formula	symmetry	system	functional	remark	result
NiSi	Pnma, no. 62	bromine diffusing interstitially, resting state: Br_Si + kicked-out Si	RPBE on rescaled r2SCAN geometries	not checked against measurements; the small cell strains the interstitial, raising its energy; the small cell strains the saddle, raising its energy; reaching this path from the most stable site may cost more	activation barrier for 3D migration neglecting zero-point vibrational energy 2.07 eV; activation energy for three-dimensional migration including r2SCAN zero-point energy 2.07 eV
reaction Al(CH3)2(Cp)* → Al(CH3)(Cp)* + CH3* on Al/Cu-terminated θ-CuAl2(101)	-	-	r2SCAN+rVV10//rev-vdW-DF2	the same calculation in rev-vdW-DF2 missed its lab check	activation barrier relative to the adsorbed reactant 0.13 eV; transition-state energy relative to the gas-phase reactant -1.32 eV
Ga2O3 (amorphous)	-	reaction Ga-O + NH3 → Ga-NH2 + H-O of one molecule with one Ga-O bond, for one representative 2.01 Å Ga–O bond, attacked Ga coordinated by 6 O, leaving O by 3 Ga, at 112° and 136° to the breaking bond	rev-vdW-DF2 on r2SCAN+rVV10 geometries	barely checked against measurements; a learned potential made the glass; other bonds change too; probably about 0.2 eV too low, to judge by coupled cluster on molecules; the search is unsure in glasses with a metal; a higher saddle may lie on the way	Ea (from the molecule's lowest state next to the bond) 0.85 eV
thermal ALD of ruthenium films on Ru(10-15) from the amidinate precursor Ru(Me-amd)2(CO)2 with CH3OH as the second reactant	-	doses: 10 Pa for 2 s then 100 Pa for 10 s, with 5 s purges, Me-amd: N,N'-dimethylacetamidinate	a mean-field microkinetic model on rev-vdW-DF2 (worse than guessing on published processes)	this model missed its lab check; every site acts as a step edge in the model; the precursor already loosens a ligand as it lands; the model has no sink for the precursor's carbon, so any that stays limits growth; no growth of Ru, with solid C favoured; that may be false, as this functional puts deposition too far uphill	net Ru GPC at 100 °C 0.085 atoms/nm²; net Ru GPC at 200 °C 0.00 atoms/nm²; net Ru GPC at 300 °C 0.024 atoms/nm²